DFT (PBEsol) gives In₂O₃ (C2/m, no. 12) (+1% biaxial strain in the (100) plane) an E(ε) − E(0) of 1.829 meV/atom and an average in-plane stress (tensile positive) of 2.328 GPa.

PET-OMat-S (machine-learned potential) gives O₈TaTi₂V (Pmm2, no. 25) (+4.5% shear strain between [100] and [001]) an E(ε) − E(0) of 3.627 meV/atom and a shear component of the stress tensor of 1.607 GPa.

PET-OMAD-S (machine-learned potential) predicts that SiSn (Cm, no. 8) (+1% biaxial strain in the (100) plane) has an E(ε) − E(0) of 1.917 meV/atom and an average in-plane stress (tensile positive) of 1.114 GPa.

SevenNet-l3i5 (machine-learned potential) predicts that a 2D sheet of HfS₄V (-0.8% uniaxial strain in its plane, at right angles to a shortest lattice vector) has an E(ε) − E(0) of 0.341 meV/atom and an in-plane uniaxial stress (+ tensile, − compressive) of -0.397 N/m.

MACE-MPA-0 (machine-learned potential) predicts that HfO₄W (Cmmm, no. 65) (+2.4% biaxial strain in the (001) plane) (remark: doubtful: it relaxed to a cell whose proportions differ from the given one's by over 8%) has an E(ε) − E(0) of 10.59 meV/atom and an average in-plane stress (tensile positive) of 5.582 GPa.

PET-OMAD-S (machine-learned potential) predicts that Ti3Ta2Al11 (P4mm) (+3.6% uniaxial strain along [100], other dimensions held) has an E(ε) − E(0) of 10.97 meV/atom and a uniaxial tensile stress (negative in compression) of 6.011 GPa.

PET-OMat-S (machine-learned potential) gives Ni₂PdPtSi₄ (Pm, no. 6) (+2.4% biaxial strain in the (100) plane, other dimensions held) an E(ε) − E(0) of 15.32 meV/atom and an average in-plane stress (tensile positive) of 7.024 GPa.

SevenNet-0+D3(BJ) (machine-learned potential) gives HfPtS4 (P2/m) (-1.2% biaxial strain in the (100) plane) an E(ε) − E(0) of 2.082 meV/atom and an average in-plane stress (tensile positive) of -1.489 GPa.

DFT-LDA predicts that brookite (O₂Ti) (+2.4% biaxial strain in the (001) plane, other dimensions held) has an E(ε) − E(0) of 18.11 meV/atom and an average in-plane stress (tensile positive) of 11.12 GPa.

DFT (PBE) predicts that 10H-SZn (+2.4% uniaxial strain along [0001], other dimensions held) has an E(ε) − E(0) of 4.638 meV/atom and a uniaxial tensile stress (negative in compression) of 3.024 GPa.

Stillinger-Weber (force field) gives CdS₂SeZn₂ (P3m1, no. 156) (+1.2% biaxial strain in the (0001) plane) an E(ε) − E(0) of 2.735 meV/atom and an average in-plane stress (tensile positive) of 1.646 GPa.

SevenNet-l3i5 (machine-learned potential) predicts that Na₃Sb (Pmm2, no. 25) (+2.4% uniaxial strain along [010]) has an E(ε) − E(0) of 1.626 meV/atom and a uniaxial tensile stress (negative in compression) of 0.763 GPa.

PBE+D3(BJ) predicts that AsGa₂Sb (P3m1, no. 156) (+2% biaxial strain in the (0001) plane) has an E(ε) − E(0) of 7.886 meV/atom and an average in-plane stress (tensile positive) of 2.461 GPa.

DFT (PBE) predicts that C₅Si₄Sn (R3m, no. 160) (+4.5% biaxial strain in the (0001) plane, other dimensions held) has an E(ε) − E(0) of 64.98 meV/atom and an average in-plane stress (tensile positive) of 18.09 GPa.

optB86b-vdW gives AsMgNa (P4/nmm, no. 129) (-2.25% biaxial strain in the (001) plane, other dimensions held) an E(ε) − E(0) of 7.374 meV/atom and an average in-plane stress (tensile positive) of -2.208 GPa.

DFT (PBEsol) predicts that GeNiPtSi (Pm, no. 6) (+2% biaxial strain in the (100) plane) (remark: doubtful) has an E(ε) − E(0) of 8.331 meV/atom.

PET-OMAD-S (machine-learned potential) predicts that a sheet of TaMoS4 (+1% uniaxial strain in its plane, at right angles to a shortest lattice vector) has an E(ε) − E(0) of 0.853 meV/atom and an in-plane uniaxial stress (+ tensile, − compressive) of 0.906 N/m.

PET-MAD-S 1.6+D3(BJ) (machine-learned potential) predicts that C₂PdRb₂ (P3̄m1, no. 164) (+0.75% biaxial strain in the (0001) plane) has an E(ε) − E(0) of 0.558 meV/atom and an average in-plane stress (tensile positive) of 0.453 GPa.

SevenNet-l3i5 (machine-learned potential) predicts that Nb (Im3̄m, no. 229) (-1% biaxial strain in the (001) plane) has an E(ε) − E(0) of 2.110 meV/atom and an average in-plane stress (tensile positive) of -1.851 GPa.

r2SCAN meta-GGA predicts that Hf₂O₁₀Zr₃ (C2/m, no. 12) (+1.5% shear strain between [001] and [010]) has an E(ε) − E(0) of 0.557 meV/atom and a shear component of the stress tensor of 1.099 GPa.

SevenNet-0 (machine-learned potential) predicts that Zr4CP4 (I4/mmm) (+1.5% biaxial strain in the (001) plane) has an E(ε) − E(0) of 0.209 meV/atom and an average in-plane stress (tensile positive) of -0.383 GPa.

GFN1-xTB (tight binding) predicts that Ge₄SiSn₃ (P3m1, no. 156) (+1% biaxial strain in the (0001) plane) has an E(ε) − E(0) of 2.010 meV/atom and an average in-plane stress (tensile positive) of 1.113 GPa.

MACE-MPA-0+D3(BJ) (machine-learned potential) gives CdMgO₃Zn (Cm, no. 8) (+3% uniaxial strain along [001], other dimensions held) an E(ε) − E(0) of 4.714 meV/atom and a uniaxial tensile stress (negative in compression) of 3.762 GPa.

DFT (PBE) predicts that skutterudite CoAs3 (Im-3) (+4.5% shear strain between [001] and [110]) has an E(ε) − E(0) of 8.489 meV/atom and a shear component of the stress tensor of 3.407 GPa.

PET-OMAD-S (machine-learned potential) gives TeZn (F4̄3m, no. 216) (-0.8% uniaxial strain along [001]) an E(ε) − E(0) of 0.189 meV/atom and a uniaxial tensile stress (negative in compression) of -0.292 GPa.

PET-MAD-S 1.6 (machine-learned potential) gives CHf₂N₄Nb₃ (Cm, no. 8) (+1.5% shear strain between [001] and [010]) an E(ε) − E(0) of 1.514 meV/atom and a shear component of the stress tensor of 2.802 GPa.

PET-OMat-S (machine-learned potential) predicts that Al₂Au₂Th (P4/nmm, no. 129) (+0.75% biaxial strain in the (110) plane) has an E(ε) − E(0) of 1.195 meV/atom and an average in-plane stress (tensile positive) of 1.252 GPa.

MACE-MPA-0+D3(BJ) (machine-learned potential) gives MgO₈Sn₇ (I4mm, no. 107) (+5.4% shear strain between [100] and [001]) an E(ε) − E(0) of 2.848 meV/atom and a shear component of the stress tensor of 0.807 GPa.

BLYP gives SrBi2O6 (P-31m) (-1.5% uniaxial strain along [0001]) an E(ε) − E(0) of 0.789 meV/atom and a uniaxial tensile stress (negative in compression) of -0.902 GPa.

DFT (PBEsol) predicts that BaZnOS (Cmcm) (-3% uniaxial strain along [100]) has an E(ε) − E(0) of 6.194 meV/atom and a uniaxial tensile stress (negative in compression) of -3.362 GPa.

MACE-MPA-0+D3(BJ) (machine-learned potential) predicts that S₅Se₃Sn₄ (P3m1, no. 156) (-1.5% biaxial strain in the (0001) plane) has an E(ε) − E(0) of 5.234 meV/atom and an average in-plane stress (tensile positive) of -2.441 GPa.

PET-MAD-S 1.6 (machine-learned potential) gives a 2D sheet of Bi₅SbSeTe₈ (-2% biaxial strain in its plane) an E(ε) − E(0) of 5.177 meV/atom and an average in-plane stress σ2D (+ tensile, − compressive) of -1.312 N/m.